DFT results

Calculations on the gas-phase reaction MoI3 + NH3 → MoI2(NH2) + HI with CCSD(T)//PBE0-D3(BJ) (remark: not checked against measurements; the barrier from the reactants' complex may be much higher) yield an enthalpy of activation, ΔH‡, at T = 298 K for a single step, with separated reactants as the zero of enthalpy of 73.4 kJ/mol.
With PBE0-D3(BJ), we obtain for the gas-phase reaction GeCl3(SH) → GeCl3 + SH a d(Ge-S) to the leaving ligand in the reactant of 2.184 Å, a total Wiberg-Mayer bond index to the leaving ligand of 0.97, a relaxed force constant of the bond that breaks of 239 N/m, a QTAIM charge of the leaving ligand in the reactant of -0.30 e and a ΔE<sub>elec</sub> for dissociation into unrelaxed fragments of 309 kJ/mol.